{"compound": "ScGa2AlN4", "space_group": "P3m1", "system": "-1.5% biaxial strain in the (0001) plane", "method": "DFT-r2SCAN", "energy relative to the unstrained cell [meV/atom]": 6.389, "mean in-plane stress, positive in tension [GPa]": -5.773}
{"compound": "Y3MoRu4", "space_group": "P4/mmm", "method": "DFT-PBEsol", "remark": "without LO-TO splitting", "highest zone-center phonon frequency [cm⁻¹]": 238}
{"compound": "AsTe", "space_group": "No. 139", "method": "rVV10", "formation energy [eV per atom]": 0.1}
{"compound": "Na2O", "space_group": "No. 62", "method": "PET-MAD-S 1.6 (machine-learned potential)", "mean lattice thermal conductivity at 300 K [W/(m K)]": 2.166, "mean lattice thermal conductivity at 300 K with a single isotope of each element [W/(m K)]": 2.166}
{"compound": "GaAl2NP2", "space_group": "No. 156", "method": "DFT-HSE06", "lattice constant a [Å]": 3.599, "lattice constant c [Å]": 9.004, "density [g/cm³]": 3.282, "mean distance to the nearest neighbour [Å]": 2.149, "shortest distance from Ga to its first shell of neighbours [Å]": 1.967, "longest distance from Ga to its first shell of neighbours [Å]": 1.967}
{"compound": "BiSb3Se2Te4", "space_group": "No. 160", "method": "mBEEF", "calculated band gap [eV]": 0.2}
{"compound": "YMoGe", "space_group": "No. 129", "method": "DFT-PBEsol", "volume [Å³ per atom]": 19}
{"compound": "rutile SnO2", "space_group": "P42/mnm", "system": "+2.4% uniaxial strain along [001]", "experiment": "unstrained SnO2 (rutile, P42/mnm): band gap 3.5 eV", "method": "mBEEF", "calculated band gap [eV]": 1.5}
{"compound": "VTaC", "space_group": "P21/m", "system": "on the lattice of TiTaC", "method": "optB88-vdW", "density of states within about 0.2 eV of the Fermi level [states/eV per atom]": 0.489}
{"compound": "27R-SiC", "system": "+1.5% uniaxial strain along [1-100]", "experiment": "unstrained SiC (6H, P63mc): band gap 2.86 eV (298 K, indirect)", "method": "DFT-r2SCAN", "calculated band gap [eV]": 2.3}
{"compound": "SnHfS2Se2", "space_group": "No. 156", "system": "on the lattice of SnPtS2Se2", "method": "r²SCAN+rVV10", "calculated band gap [eV]": 0.8}
{"compound": "K2CaIBr3", "space_group": "No. 8", "system": "+2% uniaxial strain along [010]", "method": "MACE-MPA-0 (machine-learned potential)", "energy relative to the unstrained cell [meV/atom]": 1.173, "uniaxial stress, positive in tension [GPa]": 0.507}